Relaxed structures from a DFT study of AlH2(N(CH3)3) adsorbed on Al-terminated NiAl(100)

They can include metastable forms and reference structures, such as a clean host or a free molecule. Learned potentials proposed many of the starting structures, and made any amorphous part.

A slab (Al49C3H11NNi36), relaxed in rev-vdW-DF2 with the first 48 atoms held:
100
Lattice="10.3862 0 0 -3.9947 9.5872 0 0 0 27.5" pbc="T T F"
Al 1.997 0.4 6
Al 5.992 1.198 6
Al -0.399 1.997 6
Al 3.595 2.796 6
Al 7.59 3.595 6
Al 1.198 4.394 6
Al 5.193 5.193 6
Al -1.198 5.992 6
Al 2.796 6.791 6
Al 6.791 7.59 6
Al 0.399 8.389 6
Al 4.394 9.188 6
Ni 0 0 7.44
Ni 3.995 0.799 7.44
Ni 7.989 1.598 7.44
Ni 1.598 2.397 7.44
Ni 5.593 3.196 7.44
Ni -0.799 3.995 7.44
Ni 3.196 4.794 7.44
Ni 7.19 5.593 7.44
Ni 0.799 6.392 7.44
Ni 4.794 7.19 7.44
Ni -1.598 7.989 7.44
Ni 2.397 8.788 7.44
Al 1.997 0.4 8.881
Al 5.992 1.198 8.881
Al -0.399 1.997 8.881
Al 3.595 2.796 8.881
Al 7.59 3.595 8.881
Al 1.198 4.394 8.881
Al 5.193 5.193 8.881
Al -1.198 5.992 8.881
Al 2.796 6.791 8.881
Al 6.791 7.59 8.881
Al 0.399 8.389 8.881
Al 4.394 9.188 8.881
Ni 0 0 10.321
Ni 3.995 0.799 10.321
Ni 7.989 1.598 10.321
Ni 1.598 2.397 10.321
Ni 5.593 3.196 10.321
Ni -0.799 3.995 10.321
Ni 3.196 4.794 10.321
Ni 7.19 5.593 10.321
Ni 0.799 6.392 10.321
Ni 4.794 7.19 10.321
Ni -1.598 7.989 10.321
Ni 2.397 8.788 10.321
Al 7.598 3.598 11.743
Al 5.192 5.202 11.744
Al 1.995 0.404 11.762
Al 5.985 1.193 11.76
Al -0.396 1.989 11.767
Al 3.591 2.789 11.761
Al 1.204 4.396 11.771
Al -1.195 5.995 11.78
Al 2.787 6.791 11.766
Al 6.794 7.594 11.78
Al 0.405 8.389 11.761
Al 4.394 9.193 11.769
Ni 7.965 1.622 13.199
Ni 5.604 3.214 13.157
Ni -0.786 3.964 13.21
Ni 3.228 4.782 13.203
Ni 7.191 5.591 13.171
Ni 0.784 6.391 13.246
Ni 4.761 7.191 13.209
Ni 6.395 9.573 13.246
Ni 3.987 0.789 13.254
Ni 1.592 2.422 13.274
Ni -1.579 8.012 13.262
Ni 2.423 8.795 13.27
Al 1.969 0.455 14.599
Al 5.988 1.249 14.606
Al -0.443 1.996 14.621
Al 3.643 2.813 14.606
Al 7.567 3.61 14.605
Al 1.219 4.412 14.636
Al 5.218 5.179 14.607
Al 2.812 6.754 14.619
Al 0.463 8.386 14.6
Al 4.4 9.214 14.636
Al -1.222 5.886 14.672
Al 6.704 7.526 14.667
H 2.082 0.117 16.278
Al -1.663 7.902 16.269
H 0.097 8.328 16.279
H 6.498 7.828 18.25
N -1.776 7.954 18.346
H -3.239 9.486 18.327
H -2.378 5.924 18.391
H 3.155 0.257 18.506
H -0.623 6.187 18.548
H 0.261 8.447 18.649
C -3.122 8.465 18.712
C -1.611 6.566 18.844
C -0.73 8.833 18.92
H -3.238 8.463 19.809
H -1.706 6.546 19.944
H -0.827 8.87 20.018

A slab (Al49C3H11NNi36), relaxed in rev-vdW-DF2 with the first 48 atoms held:
100
Lattice="10.3862 0 0 -3.9947 9.5872 0 0 0 27.5" pbc="T T F"
Al 1.997 0.4 6
Al 5.992 1.198 6
Al -0.399 1.997 6
Al 3.595 2.796 6
Al 7.59 3.595 6
Al 1.198 4.394 6
Al 5.193 5.193 6
Al -1.198 5.992 6
Al 2.796 6.791 6
Al 6.791 7.59 6
Al 0.399 8.389 6
Al 4.394 9.188 6
Ni 0 0 7.44
Ni 3.995 0.799 7.44
Ni 7.989 1.598 7.44
Ni 1.598 2.397 7.44
Ni 5.593 3.196 7.44
Ni -0.799 3.995 7.44
Ni 3.196 4.794 7.44
Ni 7.19 5.593 7.44
Ni 0.799 6.392 7.44
Ni 4.794 7.19 7.44
Ni -1.598 7.989 7.44
Ni 2.397 8.788 7.44
Al 1.997 0.4 8.881
Al 5.992 1.198 8.881
Al -0.399 1.997 8.881
Al 3.595 2.796 8.881
Al 7.59 3.595 8.881
Al 1.198 4.394 8.881
Al 5.193 5.193 8.881
Al -1.198 5.992 8.881
Al 2.796 6.791 8.881
Al 6.791 7.59 8.881
Al 0.399 8.389 8.881
Al 4.394 9.188 8.881
Ni 0 0 10.321
Ni 3.995 0.799 10.321
Ni 7.989 1.598 10.321
Ni 1.598 2.397 10.321
Ni 5.593 3.196 10.321
Ni -0.799 3.995 10.321
Ni 3.196 4.794 10.321
Ni 7.19 5.593 10.321
Ni 0.799 6.392 10.321
Ni 4.794 7.19 10.321
Ni -1.598 7.989 10.321
Ni 2.397 8.788 10.321
Al 5.991 1.207 11.743
Al 4.402 9.19 11.743
Al 2.003 0.401 11.771
Al -0.396 2.001 11.78
Al 3.586 2.796 11.766
Al 7.593 3.599 11.781
Al 1.204 4.394 11.761
Al 5.193 5.199 11.769
Al -1.201 5.997 11.763
Al 2.789 6.785 11.761
Al 6.795 7.58 11.767
Al 0.396 8.381 11.761
Ni 4.028 0.787 13.203
Ni 7.989 1.595 13.17
Ni 1.583 2.397 13.244
Ni 5.56 3.196 13.207
Ni 7.194 5.578 13.247
Ni 4.769 7.213 13.199
Ni 2.408 8.806 13.157
Ni -3.982 9.556 13.208
Ni -0.78 4.019 13.262
Ni 3.221 4.8 13.269
Ni 0.79 6.38 13.255
Ni -1.603 8.015 13.276
Al 2.017 0.418 14.635
Al 6.018 1.184 14.608
Al 3.611 2.76 14.619
Al 1.262 4.39 14.602
Al 5.198 5.218 14.636
Al -1.227 6.047 14.603
Al 2.792 6.841 14.605
Al 6.747 7.589 14.621
Al 0.448 8.405 14.606
Al 4.372 9.202 14.605
Al -0.422 1.889 14.668
Al 7.5 3.53 14.668
Al -0.869 3.898 16.265
H 0.89 4.332 16.28
H -1.103 5.702 16.283
H 7.255 4.104 18.19
H 8.438 1.975 18.264
N -1.031 3.882 18.339
H -2.229 5.63 18.39
H -0.18 1.945 18.473
H 0.188 5.59 18.614
H 1.052 4.03 18.693
C 8.099 4.581 18.709
C 9.284 2.463 18.768
C 0.129 4.554 18.973
H 7.949 4.53 19.801
H 9.153 2.407 19.863
H 0.017 4.547 20.07
